{"compound": "tetragonal Fe2Si(001)", "space_group": "I4/mmm", "system": "d_slab = 13.2 Å", "method": "WC", "net magnetization [μB/atom]": 0.9}
{"compound": "rhombohedral BeGeAs2", "space_group": "R3m", "method": "RPBE", "remark": "doubtful", "lowest Γ-point phonon frequency excluding acoustic modes (imaginary reported as negative) [1/cm]": 76.04}